Formula & Space group & Case & Method & Remark & Result \\
\hline
rhombohedral Al1 B1 In5 N7 & R3m & - & DFT-PBEsol & - & theoretical energy gap 0.54 eV \\
Zn5S4Te & I-4 & - & Stillinger-Weber (force field) & - & cell volume per atom 21.6 A^3/atom \\
AgGaTe2 & Amm2 & -2.4% uniaxial strain along [010], other dimensions held & DFT (r2SCAN) & - & mean nearest-neighbour distance 2.646 angstrom; minimum first-shell distance around Ga 2.595 angstrom; maximum first-shell bond length around gallium 2.862 angstrom \\
YAgAl & C2/m & - & HSE12s & - & mean density of states in a window of roughly ±0.2 eV centred on E$_{F}$ 0.458 states/eV per atom; E − E(Imm2) 28.45 meV per atom \\
orthorhombic Al2 In1 N6 Sc3 & Amm2 & - & DFT (r2SCAN) & - & ρ 5.003 g cm⁻³; mean nearest-neighbour distance 2.086 angstrom; cell length a 4.437 angstrom; length of lattice vector b 4.452 angstrom; c-axis lattice parameter 13.03 angstrom; Al-site bond length averaged over the 6 nearest neighbours 2.155 angstrom \\
trigonal S7 Se1 Sn2 Ti2 & P3m1 & - & PET-OMAD-S+D3(BJ) (machine-learned potential) & without LO-TO splitting & ω$_{max}$(Γ) 371 cm⁻¹ \\
monoclinic Se7 Sn5 & C2/m & - & PET-OMat-S (machine-learned potential) & - & G$_{Hill}$ 12.13 GPa; VRH-averaged elastic modulus E 30.09 GPa; isotropic Poisson ratio (VRH) 0.240; longitudinal sound velocity v$_{l}$ (polycrystalline) 2.511 km/s; aggregate shear-wave velocity V$_{S}$ 1.468 km/s; Debye temperature from elastic wave velocities 159.3 K \\
keatite (SiO$_{2}$) & - & +1.5% uniaxial strain along [001] & DFT-PBEsol & doubtful & directionally averaged hole effective mass (harmonic mean) 2.888 m0 \\
LiNb13O33 & C2/m & +0.75% shear strain between [100] and [010] & DFT-PBEsol & doubtful: the cells may differ in a second way, such as a distortion that only some of them made, so their differences needn't come from the stated change & directionally averaged hole effective mass (harmonic mean) 7.873 m0; elastic strain energy 0.023 meV per atom \\
Mg4PbSiO8 & P3m1 & - & MACE-MPA-0+D3(BJ) (machine-learned potential) & - & heat of formation -2.47 eV atom⁻¹ \\
tetragonal Au1 Sn3 Sr1 & I4mm & - & HSEsol & - & theoretical energy gap 0.00 eV \\
monoclinic F6 In1 Sb1 & C2/m & +3% uniaxial strain along [100], other dimensions held & DFT (r2SCAN) & - & theoretical smallest valence-to-conduction band gap at the same k-point 3.880 eV \\
tetragonal Cs1 O4 Rb1 W1 & I$\bar{4}$ & - & hybrid DFT (HSE06) & - & heat of formation -2.17 eV atom⁻¹ \\
tetragonal Hf1 O10 V2 W1 & P4 & at 2.5 GPa & hybrid DFT (HSE06) & - & theoretical energy gap 2.45 eV \\
monoclinic ordered Ga$_{0.4}$Sc$_{0.6}$N & C2/m & on the lattice of Ga2Al3N5 & GW (G0W0 from PBE) & - & theoretical energy gap 1.76 eV \\
monoclinic Ca2 Mn1 O6 Sb1 & C2/m & +1.2% shear strain between [001] and [010] & DFT (r2SCAN) & not the ground state & net magnetization 0.40 μB per atom \\
CuInHf2O6 & R3 & - & DFT-PBEsol & doubtful & directionally averaged hole effective mass (harmonic mean) 4.648 m0 \\
trigonal Mn6 O1 & P$\bar{3}$1m & -1.5% uniaxial strain along [11-20] & CHGNet 0.3.0 (machine-learned potential) & doubtful: it relaxed to a cell whose proportions differ from the given one's by over 8% & cell volume per atom 10.2 A^3/atom \\
trigonal Ba1 O8 Sn1 V2 & P$\bar{3}$m1 & - & CHGNet 0.3.0 (machine-learned potential) & - & cell volume per atom 17.3 A^3/atom \\
cubic Mg2 S4 Sn1 & Fd$\bar{3}$m & - & MACE-MPA-0 (machine-learned potential) & - & lowest zone-centre optic mode frequency (negative when imaginary) 86.88 cm⁻¹ \\
thiourea (CH4N2S) phase VI & Pnma & at 1.5 GPa & r²SCAN+D3(BJ) & - & effective mass of electrons 1.68 m0 \\
orthorhombic Cd3 Ge1 S3 Te1 & Amm2 & -4.5% biaxial strain in the (001) plane, other dimensions held & PET-OMAD-S (machine-learned potential) & - & elastic strain energy 37.49 meV per atom; average in-plane stress (tensile positive) -5.816 GPa \\
rhombohedral Al1 O6 Sc1 Y2 & R$\bar{3}$ & -1.6% uniaxial strain along [0001] & SevenNet-l3i5 (machine-learned potential) & without LO-TO splitting & ω$_{max}$(Γ) 697 cm⁻¹ \\
orthorhombic Al6 Ni5 & Immm & - & vdW-DF-cx & - & mean density of states in a window of roughly ±0.4 eV centred on E$_{F}$ 0.401 states/eV per atom \\